First-principles data

| Crystal | Symmetry | Case | Theory | Result |
|---|---|---|---|---|
| Cr1 Fe1 O5 P1 | C2/c, No. 15 | - | r2SCAN+U | bulk elastic modulus 157 GPa |
| Gd2O3 (gadolinia) | R-3m, No. 166 | (0001) face | r²SCAN | specific surface energy 0.3 J/m^2 |
| LaAlSi2S6 | R3 | - | r²SCAN | electronic part of the relative permittivity at the r²SCAN level 5.29 |
| Li2AcInSe4 | Ama2 | - | r²SCAN | hydrogenic donor binding energy 76.6 meV; effective Bohr radius of a hydrogenic donor 7.5 Å; static dielectric constant for point-charge screening 13.2 |
| As22 Sb1 Si24 Te1 V24 | P4mm, No. 99 | - | r²SCAN | magnetization M 0.0 μ_B/atom |
| ordered ZnTe0.5Se0.5 | I-42d, No. 122 | - | r2SCAN+rVV10 | mean atomic volume 25 Å3/atom |
| LaY2O4 | R-3m | - | r2SCAN+rVV10 | mass density 6.21 g/cc; formation energy ΔE_cp relative to the most competing phases 91 meV/atom; atomization energy per atom 7.08 eV/atom; DOS(E_F) 0.23 per eV per atom |
| Ba1 O7 Pd3 | R-3, No. 148 | - | r2SCAN+rVV10 | bulk elastic modulus 85 GPa |